Computed values

| crystal | symmetry | theory | result |
|---|---|---|---|
| magnesium palladium antimonide (MgPd4Sb) | C2/m | r2SCAN meta-GGA | bandgap calculated with spin–orbit coupling (SOC) 0.00 eV |
| Ca3GeBr8 | R-3m | r2SCAN+rVV10 shifted to the HSE06 gap | E_onset (direct absorption, α = 1/μm) 4.36 eV; theoretical onset energy in excess of the band gap Eg 0.31 eV; E_onset (direct absorption, α = 10/μm) 4.42 eV; α at 589 nm (direct transitions only) 0.00 per μm; ideal solar conversion efficiency of a 0.5 micron thick PV cell without phonon-assisted absorption 0.0 % |
| NaAuGe | Imm2 | r2SCAN meta-GGA | avg. Bader vol. (Na) 8.9 Å³; avg. Bader vol. (Au) 29.2 Å³; avg. Bader vol. (Ge) 22.3 Å³ |
| Cr7Se8 | C2/m | r2SCAN meta-GGA | stiffness coefficient c11 134 GPa; stiffness coefficient c12 52.9 GPa; stiffness coefficient c13 50.0 GPa; stiffness coefficient c22 121 GPa; stiffness coefficient c23 60.3 GPa; stiffness coefficient c33 119 GPa |